formula; space group; case; functional; remark; substitution energy [eV]
delafossite LaCuO2; -; P(Cu), 1/8 substitution; r2SCAN+rVV10; -; -0.54
ZrInSeS; R3m; W(Zr), 1/7 substitution; rev-vdW-DF2; doubtful: it includes the strain energy of another functional's geometry; 3.44
B2 VRu; Pm-3m; Ge substituting for V, 1 in 16; DFT (r2SCAN); doubtful; -1.54
Sc2Hf3N4; P-3m1; Bi(Hf) (3-fold site), 1/12 substitution; PET-MAD-S 1.6 (machine-learned potential); -; 3.11
Sr2CaNAs; Imma; P(As), 1/8 substitution; hybrid DFT (HSE06); -; 0.38
Ag3SI; R3; Br substituting for I, 1 in 9; r2SCAN+D3(BJ)-ATM; -; -0.26
Mg2RuPt9; P4/mmm; Fe(Ru), 1/4 substitution; DFT (PBEsol); doubtful; -1.20
Y3Tl; R-3m; In(Tl), +0.75% (111) epitaxial strain, dopant fraction 1/9; DFT (LDA); doubtful: it includes the strain energy of another functional's geometry; -0.18